First-principles data

Crystal	Space group	Theory	Remark	Result	measured
α-GeTe	-	PBEsol	without LO-TO splitting	highest optical phonon frequency at Γ 124 1/cm	highest zone-centre phonon 123 cm⁻¹ (rhombohedral, A1 mode, Raman)
In2PAs	R3m	SCAN	doubtful: it includes the strain energy of another functional's geometry	formation energy per atom -0.33 eV per atom	-